Relaxed structures from a DFT study of the etch step *NH2 + *NH → *N + NH3(g) (NH3 forming from NH2 and a neighbouring NH; once the site has reacted with 3 HBr) on bare β-Mo2N(001)

They can include metastable forms and reference structures, such as a clean host or a free molecule. Learned potentials proposed many of the starting structures, and made any amorphous part.

A slab (Br3Mo64N31), relaxed in r2SCAN+rVV10 with the first 48 atoms held:
98
Lattice="12.0144 0 0 0 12.0144 0 0 0 22.5" pbc="T T F"
Mo 3.004 0 6
Mo 9.011 0 6
Mo 0 3.004 6
Mo 6.007 3.004 6
Mo 3.004 6.007 6
Mo 9.011 6.007 6
Mo 0 9.011 6
Mo 6.007 9.011 6
N 4.505 1.502 6.111
N 10.513 1.502 6.111
N 1.502 4.505 6.111
N 7.509 4.505 6.111
N 4.505 7.509 6.111
N 10.513 7.509 6.111
N 1.502 10.513 6.111
N 7.509 10.513 6.111
Mo 0 0 6.221
Mo 6.007 0 6.221
Mo 3.004 3.004 6.221
Mo 9.011 3.004 6.221
Mo 0 6.007 6.221
Mo 6.007 6.007 6.221
Mo 3.004 9.011 6.221
Mo 9.011 9.011 6.221
Mo 1.502 1.502 7.975
Mo 7.509 1.502 7.975
Mo 4.505 4.505 7.975
Mo 10.513 4.505 7.975
Mo 1.502 7.509 7.975
Mo 7.509 7.509 7.975
Mo 4.505 10.513 7.975
Mo 10.513 10.513 7.975
N 3.004 0 8.085
N 9.011 0 8.085
N 0 3.004 8.085
N 6.007 3.004 8.085
N 3.004 6.007 8.085
N 9.011 6.007 8.085
N 0 9.011 8.085
N 6.007 9.011 8.085
Mo 4.505 1.502 8.196
Mo 10.513 1.502 8.196
Mo 1.502 4.505 8.196
Mo 7.509 4.505 8.196
Mo 4.505 7.509 8.196
Mo 10.513 7.509 8.196
Mo 1.502 10.513 8.196
Mo 7.509 10.513 8.196
Mo 6.012 0.003 10.112
N 1.492 1.482 10.094
N 7.509 1.503 10.067
N 4.49 4.5 10.081
N 10.517 4.495 10.078
Mo 5.992 6.015 10.144
N 1.506 7.52 10.074
N 7.517 7.509 10.074
N 4.511 10.525 10.065
N 10.524 10.533 10.088
Mo 2.986 3.01 10.197
Mo 8.984 3.003 10.185
Mo 0.001 6.003 10.177
Mo 3.044 9.008 10.184
Mo 9.017 9.013 10.195
Mo 0.001 0.001 10.271
Mo 3.024 0.018 10.303
Mo 0.029 3.024 10.301
Mo 6.004 3.002 10.301
Mo 2.972 5.988 10.299
Mo 9.016 6.022 10.299
Mo 5.997 8.999 10.269
Mo 11.985 8.986 10.295
Mo 8.999 11.981 10.3
Mo 10.59 1.514 11.861
Mo 7.505 4.511 11.948
Mo 1.417 10.499 11.866
Mo 7.487 10.529 11.944
Mo 4.527 1.488 11.955
Mo 1.5 4.521 11.961
Mo 4.54 7.526 11.973
Mo 10.509 7.491 11.957
Mo 1.643 1.61 12.086
Mo 7.566 1.551 12.056
Mo 4.526 4.488 12.065
Mo 10.454 4.527 12.06
Mo 1.491 7.469 12.056
Mo 7.413 7.535 12.082
Mo 4.486 10.384 12.077
Mo 10.394 10.393 12.08
N 5.997 0.008 12.241
N 6.006 5.967 12.306
N 2.941 8.957 12.322
N 9.008 3.034 12.367
N 3.081 3.083 12.415
N 11.995 5.983 12.359
N 8.929 8.919 12.363
Br 11.987 1.806 14.109
Br 5.752 8.859 14.098
Br 0.03 10.186 14.113

A slab (Br3Mo64N31, net moment 0.2 μB), relaxed in r2SCAN+rVV10 with the first 48 atoms held:
98
Lattice="12.0144 0 0 0 12.0144 0 0 0 22.5" pbc="T T F"
Mo 3.004 0 6
Mo 9.011 0 6
Mo 0 3.004 6
Mo 6.007 3.004 6
Mo 3.004 6.007 6
Mo 9.011 6.007 6
Mo 0 9.011 6
Mo 6.007 9.011 6
N 4.505 1.502 6.111
N 10.513 1.502 6.111
N 1.502 4.505 6.111
N 7.509 4.505 6.111
N 4.505 7.509 6.111
N 10.513 7.509 6.111
N 1.502 10.513 6.111
N 7.509 10.513 6.111
Mo 0 0 6.221
Mo 6.007 0 6.221
Mo 3.004 3.004 6.221
Mo 9.011 3.004 6.221
Mo 0 6.007 6.221
Mo 6.007 6.007 6.221
Mo 3.004 9.011 6.221
Mo 9.011 9.011 6.221
Mo 1.502 1.502 7.975
Mo 7.509 1.502 7.975
Mo 4.505 4.505 7.975
Mo 10.513 4.505 7.975
Mo 1.502 7.509 7.975
Mo 7.509 7.509 7.975
Mo 4.505 10.513 7.975
Mo 10.513 10.513 7.975
N 3.004 0 8.085
N 9.011 0 8.085
N 0 3.004 8.085
N 6.007 3.004 8.085
N 3.004 6.007 8.085
N 9.011 6.007 8.085
N 0 9.011 8.085
N 6.007 9.011 8.085
Mo 4.505 1.502 8.196
Mo 10.513 1.502 8.196
Mo 1.502 4.505 8.196
Mo 7.509 4.505 8.196
Mo 4.505 7.509 8.196
Mo 10.513 7.509 8.196
Mo 1.502 10.513 8.196
Mo 7.509 10.513 8.196
N 1.49 1.479 10.098
N 7.493 1.504 10.063
N 4.492 4.503 10.086
N 10.508 4.493 10.079
N 1.502 7.517 10.074
N 7.52 7.517 10.086
N 4.508 10.503 10.059
N 10.523 10.533 10.125
Mo 6.006 11.999 10.069
Mo 2.981 3.011 10.196
Mo 8.967 3.005 10.203
Mo 6.005 6.004 10.156
Mo 12.013 6.006 10.17
Mo 3.037 9.003 10.188
Mo 9.015 9.024 10.221
Mo 3.017 0.028 10.292
Mo 0.012 3.009 10.304
Mo 6.019 3.006 10.297
Mo 2.984 6 10.3
Mo 9.019 6.006 10.3
Mo 5.99 8.985 10.289
Mo 11.977 8.988 10.298
Mo 0.004 12.008 10.302
Mo 8.993 11.986 10.264
Mo 4.508 1.481 11.945
Mo 10.615 1.539 11.866
Mo 4.519 7.495 11.947
Mo 1.453 10.487 11.866
Mo 1.498 4.516 11.954
Mo 7.496 4.521 11.96
Mo 10.529 7.51 11.958
Mo 4.413 10.462 12.048
Mo 7.519 10.581 11.959
Mo 7.659 1.499 12.08
Mo 1.681 1.607 12.088
Mo 4.54 4.508 12.07
Mo 10.48 4.541 12.058
Mo 1.51 7.496 12.055
Mo 7.451 7.454 12.069
Mo 10.305 10.39 12.125
N 5.963 0.014 12.172
N 3.093 3.107 12.419
N 9.004 3.084 12.37
N 0.003 6 12.354
N 5.984 5.989 12.384
N 8.891 8.841 12.399
N 3.006 8.942 12.371
Br 8.667 11.812 14.037
Br 0.003 1.804 14.106
Br 0.066 10.027 14.075

A slab (Br3Mo64N31, net moment 0.3 μB), relaxed in r2SCAN+rVV10 with the first 48 atoms held:
98
Lattice="12.0144 0 0 0 12.0144 0 0 0 22.5" pbc="T T F"
Mo 3.004 0 6
Mo 9.011 0 6
Mo 0 3.004 6
Mo 6.007 3.004 6
Mo 3.004 6.007 6
Mo 9.011 6.007 6
Mo 0 9.011 6
Mo 6.007 9.011 6
N 4.505 1.502 6.111
N 10.513 1.502 6.111
N 1.502 4.505 6.111
N 7.509 4.505 6.111
N 4.505 7.509 6.111
N 10.513 7.509 6.111
N 1.502 10.513 6.111
N 7.509 10.513 6.111
Mo 0 0 6.221
Mo 6.007 0 6.221
Mo 3.004 3.004 6.221
Mo 9.011 3.004 6.221
Mo 0 6.007 6.221
Mo 6.007 6.007 6.221
Mo 3.004 9.011 6.221
Mo 9.011 9.011 6.221
Mo 1.502 1.502 7.975
Mo 7.509 1.502 7.975
Mo 4.505 4.505 7.975
Mo 10.513 4.505 7.975
Mo 1.502 7.509 7.975
Mo 7.509 7.509 7.975
Mo 4.505 10.513 7.975
Mo 10.513 10.513 7.975
N 3.004 0 8.085
N 9.011 0 8.085
N 0 3.004 8.085
N 6.007 3.004 8.085
N 3.004 6.007 8.085
N 9.011 6.007 8.085
N 0 9.011 8.085
N 6.007 9.011 8.085
Mo 4.505 1.502 8.196
Mo 10.513 1.502 8.196
Mo 1.502 4.505 8.196
Mo 7.509 4.505 8.196
Mo 4.505 7.509 8.196
Mo 10.513 7.509 8.196
Mo 1.502 10.513 8.196
Mo 7.509 10.513 8.196
N 1.479 1.489 10.126
N 7.519 1.504 10.078
N 4.495 4.492 10.086
N 10.508 4.519 10.062
Mo 0.013 6.008 10.069
N 1.508 7.505 10.06
N 7.51 7.52 10.086
N 4.495 10.511 10.074
N 10.533 10.523 10.097
Mo 6.007 0.002 10.17
Mo 2.99 2.998 10.221
Mo 9.008 3.047 10.203
Mo 6.011 6.009 10.156
Mo 3.01 8.978 10.188
Mo 9.004 9.032 10.197
Mo 3.024 0.034 10.298
Mo 0.025 3.018 10.264
Mo 6.006 2.993 10.299
Mo 3.027 6.023 10.289
Mo 9.007 5.994 10.297
Mo 6.012 9.028 10.301
Mo 11.983 8.994 10.292
Mo 0.006 12.008 10.302
Mo 9.002 11.998 10.304
Mo 10.473 1.4 11.865
Mo 4.518 7.494 11.947
Mo 10.532 7.505 11.946
Mo 1.525 10.562 11.865
Mo 4.503 1.485 11.958
Mo 1.433 4.494 11.959
Mo 7.492 4.516 11.961
Mo 1.554 7.601 12.049
Mo 7.497 10.516 11.955
Mo 7.473 1.533 12.058
Mo 1.623 1.708 12.125
Mo 10.516 4.355 12.08
Mo 4.56 4.563 12.069
Mo 7.505 7.473 12.07
Mo 10.406 10.333 12.088
Mo 4.518 10.501 12.056
N 12 6.051 12.172
N 8.93 3.009 12.37
N 3.172 3.123 12.398
N 6.024 6.03 12.384
N 8.906 8.92 12.42
N 3.071 9.007 12.373
N 6.012 12.01 12.354
Br 0.203 3.349 14.037
Br 1.983 11.948 14.076
Br 10.21 12.012 14.105
